1. fluorinated (1̄11)-oriented slab of monoclinic HfO₂ with 18.3 × 10¹⁴ fluorine atoms per cm², reaction Hf(OCH3)3* + F* + Si(CH3)3(OCH3)(g) → Hf(OCH3)4* + SiF(CH3)3(g) at a top Hf atom (originally bonded to 6 F; already out on the surface, 6.3 Å from its lattice site), in a rebuilt form of the surface, 1.31 nm² cell: rev-vdW-DF2//r²SCAN+rVV10 (remark: not checked against measurements; includes a rearrangement of the surface; the surface has many rebuilt forms, and lower ones may exist; the surface is metastable, as it has a lower form) ligand uptake energy (negative = exothermic) -0.27 eV